DFT results

formula & symmetry & case & theory & remark & result \\
\hline
C2InSTi4 & P-6m2 & - & LDA (VWN) & - & DOS within ~0.2 eV of EF 0.292 states/eV per atom \\
AlGa3NAs3 & Pm & - & MACE-MPA-0 (machine-learned potential) & without LO-TO splitting & highest Γ-point phonon frequency 544 cm⁻¹ \\
LiMgNaSe2 & P3m1 & - & DFT (PBEsol) & - & average volume per atom 22 Å3/atom \\
BaNiO2 & Cmcm & - & HSE06 hybrid DFT & - & lowest ω_opt(Γ) (< 0 if imaginary) -26.07 cm⁻¹ \\
FeKLu2O6 & R-3 & - & CHGNet 0.3.0+D3(BJ) (machine-learned potential) & without LO-TO splitting & highest Γ-point phonon frequency 712 cm⁻¹ \\
Cu5Ru & R32 & - & r2SCAN meta-GGA & - & basal-plane resistivity due to electron-phonon scattering at 300 K 20.06 micro-ohm cm; phonon-limited electrical resistivity ρc at 300 K 27.31 micro-ohm cm; EPC constant λ 0.175; electron mean free path λ (300 K) 6.888 nm \\
AgHf3 & P4/mmm & - & DFT (PBEsol) & - & second-order elastic constant C33 160.4 GPa; second-order elastic constant C44 76.86 GPa; direction-averaged ωp 3.398 eV; ħω_p,ab 3.645 eV; intraband plasma energy for polarisation parallel to the c axis 2.841 eV; ρ0λ averaged over transport directions 16.07 10⁻¹⁶ Ω m² \\
Mo2NiRu3 & P-6m2 & - & HSE06 hybrid DFT & - & calculated VBM–CBM gap 0.0 eV \\
Br2S2Zr & C2/m & - & DFT-LDA & doubtful & electron effective mass 2.39 mₑ \\
BaBi2O4 & C2/m & -1.2% biaxial strain in the (100) plane & rVV10 & - & lowest ω_opt(Γ) (< 0 if imaginary) 39.87 cm⁻¹ \\
BaIrPdO6 & P312 & -2.4% biaxial strain in the (0001) plane & DFT (PBEsol) & - & average volume per atom 15 Å3/atom \\
PdPtAgGa & I4/mmm & - & HSE06 hybrid DFT & - & DOS within ~0.4 eV of EF 0.214 states/eV per atom; highest Γ-point phonon frequency of the simulation cell 225.0 cm⁻¹; energy relative to the composition-weighted average of Pt2AgGa and Pd2AgGa in their P4/mmm forms -9.685 meV atom⁻¹ \\
AgGaHg2Se4 & I-42m & - & r2SCAN meta-GGA & - & mass density 6.823 g/cc; mean distance to the closest neighbouring atom 2.518 angstrom; lattice parameter a 6.096 angstrom; c 11.72 angstrom; mean distance between the mercury site and the 4 closest atoms 2.678 angstrom \\
Ge2PdYZn & I-4m2 & - & DFT (PBEsol) & - & lowest ω_opt(Γ) (< 0 if imaginary) 55.52 cm⁻¹; basal-plane resistivity due to electron-phonon scattering at 300 K 16.98 micro-ohm cm; phonon-limited electrical resistivity ρc at 300 K 22.36 micro-ohm cm; EPC constant λ 0.267; electron mean free path λ (300 K) 12.52 nm \\
C7Si4Ti3 & R3m & -1% (10-10) biaxial strain & HSE06 hybrid DFT & - & calculated VBM–CBM gap 1.5 eV \\
Ca2AuCu3 & Cm & - & DFT (PBEsol) & - & B0 72 GPa \\